DFT results

formula & space group & system & method & formation energy [eV] \\
\hline
NiAl$_{8}$ & I4/mmm & neutral Ni-on-Al antisite defect (next to 11 Al and 1 Ni), 27-atom cell, Ni-rich & PBEsol & -0.88 \\